Calculated properties

Task: estimate the r2SCAN+rVV10 result for a Cl atom (bonded to Si, and to Al of the surface) of intact adsorbed SiHCl3 on amorphous Al2O3 bearing 7.2 fluorine atoms per square nanometer (coverage 0.90 per nm²) (remark: one small patch, and a learned potential made the glass; the surface is metastable, as it has a lower form; at best metastable, as a reacted form is lower).
Answer: bonded Cl–Si distance 2.11 Å, Cl–Al bond length to the surface 2.59 Å and height h above the top non-H atom of the adsorbate-free slab 0.6 Å

Q: What does r2SCAN+rVV10 give for a Cl atom (bonded to Si, and to Cu of the surface) of intact adsorbed SiMe3Cl on pristine copper (100) substrate (coverage 0.99 per nm²)?
A: The bonded Cl–Si distance is 2.12 Å, the Cl–Cu bond length to the surface is 2.55 Å and the height h above the top non-H atom of the adsorbate-free slab is 2.6 Å.

Q: What does r2SCAN+rVV10 give for a Cl atom (bonded to Si of the surface) of reacted SOCl2 (split into ClOS (on Si) and Cl (on Si)) on Si(111), with one H on each top Si atom (coverage 0.87 per nm²) (remark: other products may be lower)?
A: The Cl–Si bond length to the surface is 2.10 Å and the height h above the top non-H atom of the adsorbate-free slab is 2.0 Å.

Task: estimate the r2SCAN+rVV10 result for a Cl atom (bonded to Si, and to Rh of the surface; one of 2 alike) of intact adsorbed SiMe2Cl2 on bare Rh(111) (coverage 1.01 per nm²) (remark: at best metastable, as a reacted form is lower).
Answer: bonded Cl–Si distance 2.08 Å, Cl–Rh bond length to the surface 2.60 Å and height h above the top non-H atom of the adsorbate-free slab 2.6 Å

Task: estimate the r2SCAN+rVV10 result for a Cl atom (bonded to Si, and to Ga of the surface) of intact adsorbed SiMe3Cl on bare GaN(10-10) (coverage 1.01 per nm²) (remark: at best metastable, as a reacted form is lower).
Answer: bonded Cl–Si distance 2.16 Å, Cl–Ga bond length to the surface 2.52 Å and height h above the top non-H atom of the adsorbate-free slab 2.2 Å